Compound & Case & Theory & Remark & Energy barrier for migration along [2$\bar{1}$$\bar{1}$0] of the pair formed by F on a Ru site and a Ru vacancy [eV] & Energy barrier for migration along [01$\bar{1}$0] of the pair formed by F on a Ru site and a Ru vacancy [eV] \\
\hline
F diffusion along the coincidence interface of Ru(0001) with Si-terminated 3C-SiC(111) & matched at 4:3 surface cells, rotated by 30°, SiC strained by 1.4% and 1.4% & RPBE & the same calculation in r2SCAN missed its lab check; an idealized interface; not relaxed in its magnetic state & 2.41 & 2.41 \\